First-principles data

diamond cubic Si, Ti on a lattice site (Ti(Si)), electrically neutral | r2SCAN | distance from Ti to Si (the 4 nearest Si): 2.50 Å | stretching force constant between Ti and Si (the 4 nearest Si): 7.9 eV/Å²
amorphous In-Zn-O with In:Zn = 1:3, O atom (bonded to 1 In and 3 Zn; 2.77 Å from the defect) at interstitial H (charge +1; as a hydroxyl; nearest metals Zn at 2.5 Å, Zn at 2.5 Å, Zn at 2.6 Å, Zn at 2.6 Å and Zn at 2.6 Å) | r2SCAN (remark: such values missed their lab check; a learned potential made the glass; includes a lasting rearrangement of the glass; the sign means little, as η is near 1) | quadrupole coupling C_Q of ¹⁷O: -1.83 MHz | field-gradient asymmetry η: 0.90
orthorhombic TiSi₂ in #70, C54 structure, axes b < a < c, in biaxial tension in (001), equal strains in the plane, free along its normal | r2SCAN | strain energy (at 12% biaxial strain): 281.0 meV/atom | strain energy (at 14% biaxial strain): 357.0 meV/atom | strain energy (at 16% biaxial strain): 436.2 meV/atom | strain energy (at 18% biaxial strain): 517.1 meV/atom | strain energy (at 20% biaxial strain): 598.8 meV/atom | strain energy (at 22% biaxial strain): 680.2 meV/atom
61° (5̄ 5 2̄)/(1̄ 1 1) asymmetric grain boundary in θ-CuAl₂ | PBEsol (remark: not checked against measurements; sensitive to the k-points) | grain boundary energy: 0.24 J/m²
bare Al(111) surface, O atom (in CO; bonded to C) of the adsorbed product of the step Ru(dmbd)(CO)3 → Ru(dmbd)(CO)2* + CO* (dmbd = 2,3-dimethylbutadiene), adsorbed at a surface density of 0.91 × 10¹⁴ per cm² | r2SCAN+rVV10 (remark: the product may have lower forms) | bond length O-C: 1.15 Å | height above the adsorbate-free surface's top heavy atom: 3.2 Å
elementary step Nb(CH₃)* + * → Nb(CH₂)* + H* on NbSi₂(101̄2) with Si termination | r2SCAN+rVV10//rev-vdW-DF2 (remark: this method puts whole depositions too far uphill) | reaction energy (each species adsorbed separately): -0.14 eV
bare Mo(110), tetrakis(dimethylamido)molybdenum adsorbed on a full inhibitor layer of (dimethylamino)trimethylsilane (bound by SiMe3(NMe2) → SiC5H14N* + ½ H2; 2.0 per nm²), less one molecule per cell,, 1.54 nm² cell | rev-vdW-DF2//r2SCAN+rVV10 (remark: not checked against measurements) | molecular adsorption energy (negative if bound): -2.70 eV
Ti-substituted Pca2₁ ZrO₂, 3.12% of cation sites, zero external stress, single Zr₃₁TiO₆₄ SQS cell, concerted ferroelectric switching via tetragonal geometry | r2SCAN+rVV10 (remark: this method missed its lab check; real films switch at far lower fields) | intrinsic coercive field from the path's steepest slope (forward): 10.0 MV/cm | intrinsic coercive field from the path's steepest slope (backward): 10.0 MV/cm
bare amorphous InGaZnO4, O atom (bonded to Ru, and to Zn of the surface) of intact adsorbed RuO4, coverage 0.86 per nm² | r2SCAN on r2SCAN+rVV10 geometries (remark: one small patch, and a learned potential made the glass) | Bader charge of O (ground state): -0.69 e
NH₃(ads) → NH₂(ads) + H(ads) on NiSi(111) with mixed Ni/Si termination | RPBE//rev-vdW-DF2 | activation barrier from the adsorbed reactant: 0.77 eV | energy of the transition state relative to the gas-phase reactant: 0.04 eV
amorphous GeS2, reaction Ge-S + HF → Ge-F + H-S of one molecule with one Ge-S bond, at one 2.25 Å bond picked for a low transition state, with the attacked Ge bonded to 4 S, and the leaving S to 2 Ge at an angle of 104° to the bond, with the molecule beside it, before it reacts | r2SCAN+rVV10 (remark: a learned potential made the glass; other bonds change too) | distance from the attacked Ge to the leaving S: 2.44 Å | distance from the attacked Ge to the molecule's F: 3.16 Å | distance from the molecule's F to the transferred H: 0.95 Å | distance from the leaving S to the transferred H: 3.41 Å
rock salt ZnO with Ca on 4.17% of the cation sites, stress-free, one quasi-random Zn46Ca2O48 cell | PBEsol (remark: the same calculation in r2SCAN+rVV10 missed its lab check) | energy relative to the wurtzite phase: 201.1 meV per formula unit
dissociation of HfCl₃(OH) into HfCl₂(OH) and Cl in the gas phase | ωB97M-V//ωB97X-D3(BJ) (remark: not checked against measurements) | bond dissociation energy at 0 K: 5.28 eV
paired Sc_Al and O_N substituents at the 180° DW on (112̄0) in wz-AlN, IDB in the armchair configuration, complex in the +1 charge state occupying (0.333, 0.667, 0) and (0.333, 0.667, -0.5) of the nonpolar parent structure, one every 107 Å² of wall | r2SCAN on r2SCAN+rVV10 geometries (remark: not checked against measurements; uncorrected for its images' field, which can attract the wall) | binding energy to the wall (positive if they attract): 0.062 eV | size of its energy difference between the two domains: 0.298 eV
RuSi in Pm-3m, C migration by the interstitial mechanism, at the highest saddle for diffusion in three dimensions, C next to 3 Si and 2 Ru | r2SCAN (remark: rough, from a coarse k-mesh) | relaxation volume: 12.9 Å³
gaseous CH2=NH, name: methanimine | ωB97X-D3(BJ) | C-H bond length: 1.096 Å | C-N distance: 1.263 Å | N-H bond length: 1.021 Å
polar Pca2₁ ZrO₂ with cation-site fractions of 3.12% La and 3.12% Nb, relaxed lattice parameters and positions (zero stress), one Zr₃₀LaNbO₆₄ SQS, no configurational averaging | LDA (remark: not checked against measurements) | lattice constant a: 5.224 Å | lattice constant b: 5.033 Å | lattice constant c: 5.047 Å
regular network Al-O bond near the interface of a-InGaZn₄O₇ with an a-Al₂O₃ overlayer, 2.9 Å into the amorphous Al2O3 from interface 1, total charge 0, reaction: Al-O + H2O → Al-OH + H-O | HSE06 (remark: one path at one site in one model; the bonds that change differ from those named; not checked against measurements) | reaction energy (final less initial state): 0.38 eV
cubic ZnTe in #216, 1/2[11̄0](111) slip, shuffle set, 3% tensile strain normal to the slip plane, including work against the constant normal stress | LDA on r2SCAN geometries (remark: not checked against measurements) | unstable stacking fault energy (relaxed only along the normal): 762 mJ/m²
dissociation of PtCl(CO) into Pt(CO) and Cl in the gas phase | PBE0-D3(BJ)//ωB97X-D3(BJ) (remark: not checked against measurements) | bond dissociation energy at 0 K: 3.22 eV
Cu₂O(100) with a bridging OH density of 5.6 nm⁻², as a model of the native oxide on Cu, reaction C5H7O2* + H2 → Hacac + H* at a full inhibitor layer of acetylacetone (enol) (bound by Hacac + OH* → C5H7O2* + H2O; 2.8 per nm²), 1.43 nm² supercell | r2SCAN+rVV10 | H-O distance at the transition state (a bond that the reaction forms): 1.35 Å | H-Cu distance at the transition state (a bond that the reaction forms): 1.51 Å | H-H distance at the transition state (a bond that the reaction breaks): 0.99 Å | O-Cu distance at the transition state (a bond that the reaction breaks, shortest of 3): 1.82 Å | O-Cu distance at the transition state (a bond that the reaction breaks, longest of 3): 3.57 Å | lower bound on the transition state's imaginary frequency: 730 cm-1
pair of neutral Cd atoms in vacuum, lowest-energy state found, zero impact parameter, as a function of c.m. collision energy | scalar-relativistic LDA (remark: not checked against measurements) | distance of closest approach (at 1000 eV): 0.712 Å | distance of closest approach (at 3000 eV): 0.515 Å
4-layer stack of BN in Ab Ba Ac Ca stacking, sites labeled bottom to top, uppercase for anions and lowercase for cations | rev-vdW-DF2 with spin-orbit coupling (remark: not checked against measurements) | share of the conduction band minimum on layer 1 from the bottom: 5 % | share of the conduction band minimum on layer 2 from the bottom: 22 % | share of the conduction band minimum on layer 3 from the bottom: 45 % | share of the conduction band minimum on layer 4 from the bottom: 28 %
α-quartz SiO2 in P3221, N on O's site, charge -1, C1 symmetry, local vibrational mode: the only one, an asymmetric Si-N-Si stretch | HSE06 at r2SCAN's lattice (remark: its lab check passed, but had no case like this) | harmonic wavenumber: 1336 cm-1
Al in place of Hf at the 180° domain wall on (010) in polar orthorhombic (Pca21) Hf0.5Zr0.5O2, with the tetragonal pattern reversed and the polar layers in register, which is locally Pbca, cations ordered in planes that alternate along c, at +1% biaxial strain across the polar axis, charge -1, defect at (0, 0, 0) of the non-polar parent's cell, one defect per 53 Å² of wall, wall moving with oxygen crossing the cation plane | PBEsol on r2SCAN+rVV10 geometries (remark: not checked against measurements) | barrier for the same area of wall without the defect: 0.762 eV
cyclo[CH(SiCl2)CHCHCHCH] adsorbed on Si-terminated tetragonal MoSi2(112) | optB88-vdW//rev-vdW-DF2 (remark: the same calculation in rev-vdW-DF2 missed its lab check; the surface itself rearranges) | formation energy (against HCl(g), SiH4(g), CH4(g) and H2(g)): 1.96 eV
gas-phase reaction SnEtCl3 → SnCl3 + Et | ωB97M-V//PBE0-D3(BJ) | bond dissociation enthalpy at 298 K: 271.4 kJ/mol | Gibbs energy of reaction at 298 K and 1 bar: 217 kJ/mol | Gibbs energy of reaction at 500 K and 1 bar: 178 kJ/mol | Gibbs energy of reaction at 700 K and 1 bar: 140 kJ/mol
bare Ir(111) surface, surface Ir atom (bonded to 9 Ir, and to Cl of the adsorbate; level with the adsorbate-free surface's top heavy atom; one of 3 alike) beside the adsorbed product of the step AlCl3 → AlCl2* + Cl*, adsorbed at a surface density of 0.98 × 10¹⁴ per cm² | r2SCAN on r2SCAN+rVV10 geometries (remark: the product may have lower forms) | Bader charge of Ir (ground state): 0.05 e | Bader charge of Ir (with the core hole, counting its charge): -0.10 e | range of the initial-state Ir 4f7/2 shifts over the like atoms (highest less lowest): 0.05 eV
elementary step cyclo[C(C(C)(CH))CCC(CH₃)(O)CHCH]* + O* -> cyclo[C(C(C)₂)CCC(CH₃)(O)CHCH]* + OH* on the Ru(101̄1) surface | harmonic transition-state theory on optB88-vdW//rev-vdW-DF2 (remark: the same calculation in rev-vdW-DF2 missed its lab check on barriers) | log10 of the forward rate constant in s⁻¹ (200 °C, per site at unit coverages): -5.7 | log10 of the forward rate constant in s⁻¹ (300 °C, per site at unit coverages): -2.4 | log10 of the forward rate constant in s⁻¹ (400 °C, per site at unit coverages): 0.0 | log10 of the backward rate constant in s⁻¹ (300 °C, per site at unit coverages): 4.9
hydroxylated β-Ga₂O₃(010) with a terminal-OH coverage of 5.8 per nm² and a bridging-OH coverage of 5.8 per nm², reaction O-GaMe2* + H2O → O-GaMe(OH)* + CH4 (co-reactant's ligand exchange; following O-H* + GaMe3 → O-GaMe2* + CH4; the grafted Ga is bonded to one O and one OH of the surface), 1.37 nm² surface cell | r2SCAN+rVV10 (remark: this method missed its lab check on barriers) | activation barrier (from the adsorbed state): 0.90 eV | transition-state energy (relative to the separated reactants): -0.07 eV | reverse barrier (from the adsorbed products): 1.16 eV
Cu in Fm-3m, Cl-H pair (Cl on Cu's site and interstitial H), 108-site supercell | r2SCAN (remark: not checked against measurements) | binding energy (of the most stable configuration found, positive if they attract): 0.099 eV
the gas-phase reaction Si(OMe)3(acac) → Si(OMe)3 + acac, acac: acetylacetonato | a collision-limit estimate on ωB97M(2)//PBE0-D3(BJ) (remark: not checked against measurements) | log10 of an upper bound on the high-pressure rate constant in s⁻¹ (200 °C): -25.9 | log10 of an upper bound on the high-pressure rate constant in s⁻¹ (300 °C): -17.6 | log10 of an upper bound on the high-pressure rate constant in s⁻¹ (400 °C): -11.9